Simulation summary

crystal  system  theory  remark  isotropic hyperfine coupling constant a$_{iso}$ for ruthenium-101 [MHz]  ¹⁰¹Ru anisotropic hyperfine constant b (A∥ = a + 2b) [MHz]
AlN  Ru-for-Al substitution, charge 0, spin 1/2, about C1 symmetry, nucleus: Ru with 4 N at 2.01 to 2.10 Å, part of the defect and with the most spin  HSE06 hybrid DFT  transition-metal guests' couplings missed their lab check; the orbital term is left out, and may be large  52.6  28.5
GaN  Ru-for-Ga substitution, charge -1, spin 2, about Cs symmetry, nucleus: Ru with 4 N at 2.13 to 2.16 Å, part of the defect and with the most spin  DD-PBE0 on HSE06 geometries  transition-metal guests' couplings missed their lab check; the ground state is unsure; the orbital term is left out, and may be large  60.5  -8.72